Simulation summary

We ran rev-vdW-DF2 on free-standing 2H-WSe2 monolayer with Mg at the Se site and found that its thermodynamically stable charge state with the Fermi level at mid-gap is 0.00 e.
When freestanding 1T-PtSe2 monolayer with one Si adatom is calculated with HSE, the thermodynamically stable charge state with the Fermi level at mid-gap is 0.00 e, the highest thermodynamically stable charge state is 0.00 e and the stable charge state, min. is -1 e.
We ran r²SCAN+rVV10 on Nb on Mo's site beside F on S's site in free-standing monolayer 2H-MoS2 and found that its thermodynamically stable charge state with the Fermi level at mid-gap is 0.00 e.
When an adatom of N on free-standing monolayer GaSe is calculated with r²SCAN+rVV10, the thermodynamically stable charge state with the Fermi level at mid-gap is 0.00 e.
We ran rev-vdW-DF2 on Te on S's site in free-standing monolayer MoSSe (Janus 2H) and found that its thermodynamically stable charge state with the Fermi level at mid-gap is 0.00 e.
When the Ge adatom defect in free-standing monolayer h-BN is calculated with dielectric-dependent range-separated hybrid r²SCAN, the thermodynamically stable charge state with the Fermi level at mid-gap is 0.00 e, the highest thermodynamically stable charge state is 1 e and the stable charge state, min. is -1 e.
When F on Te's site in free-standing monolayer GaTe is calculated with r²SCAN+rVV10, the thermodynamically stable charge state with the Fermi level at mid-gap is 0.00 e.
We ran rev-vdW-DF2 on freestanding 1T-ZrS2 monolayer with one Pd adatom and found that its thermodynamically stable charge state with the Fermi level at mid-gap is 0.00 e.